Simulation summary

Within rev-vdW-DF2, atomic H on Co–Si-terminated CoSi(100) in the presence of 3.4 adsorbed CH2CHCH2 per nm² (supercell area of 1.17 nm²) is found to have a shortest H-Co distance (adsorbate H, surface Co) of 1.62 Å.